{"compound": "Zn₂MgSe₃", "space_group": "P3m1, #156", "method": "MACE-MPA-0 (machine-learned potential)", "bulk modulus B_0 [GPa]": 52}
{"compound": "SnGe₂S₃", "space_group": "P3̄m1, #164", "method": "SevenNet-l3i5 (machine-learned potential)", "bulk modulus B_0 [GPa]": 59}